Relaxed structures from a DFT study of the gas-phase ligand exchange CoCl2 + SiH2Cl2 → CoHCl + SiHCl3

They can include metastable forms and fragments. Learned potentials proposed many of the starting structures.

An intermediate (4 Cl, 1 Co, 2 H and 1 Si atoms, quartet), relaxed in ωB97X-D3(BJ):
8
pbc="F F F"
Co 0.092 1.397 -0.596
Cl -0.676 0.856 1.619
Cl 1.11 3.084 -1.37
Cl 1.223 -2.333 0.803
Si -0.204 -0.909 0.395
H 0.987 -0.02 -0.157
H -1.382 -1.658 0.853
Cl -1.15 -0.418 -1.546
